DFT results

Within DFT (r2SCAN), Mn-doped GaAs (F-43m, 6.9×10²⁰ cm⁻³, 3.12% of Ga sites substituted) (neutral dopants in a periodic supercell, lattice constants fixed at the undoped r2SCAN values, -43m site symmetry, without SOC) (remark: the same calculation in HSE06 missed its lab check) is found to have a calculated Eg(doped) − Eg(undoped), taken between host-like band edges of -0.017 eV. Within DFT (r2SCAN), SiGe (F-43m) with V on 6.25% of the Si sites (1.5×10²¹ cm⁻³) (ordered alloy, periodic array of neutral dopants, at the undoped r2SCAN lattice, no spin-orbit coupling) (remark: the same calculation in HSE06 missed its lab check) is found to have a calculated Eg(doped) − Eg(undoped), taken between host-like band edges of 0.237 eV. Pb-doped SiGe (F-43m, 3.7×10²⁰ cm⁻³, 1.56% of Si sites substituted) (non-SOC calculation, ordered alloy host at its undoped r2SCAN lattice constants, periodic neutral impurity array) was studied in LAK on r2SCAN geometries (remark: the same calculation in HSE06 missed its lab check), where its calculated Eg(doped) − Eg(undoped), taken between host-like band edges equals -0.047 eV. wurtzite CdS (P6₃mc) in which 1.39% of the S sites hold Cl, a dopant density of 2.8×10²⁰ cm⁻³ (ordered neutral dopants, r2SCAN+rVV10 lattice parameters of the pristine host, spin-orbit coupling neglected) was studied in TASK on r2SCAN geometries (remark: the same calculation in HSE06 missed its lab check), where its calculated Eg(doped) − Eg(undoped), taken between host-like band edges equals -0.031 eV.